First-principles data

At the DD-RSH-CAM level, a neutral magnesium vacancy in MgCs₂I₄ (I4/mmm) (35-atom cell) (remark: doubtful) shows a M_tot per cell of 2 μB.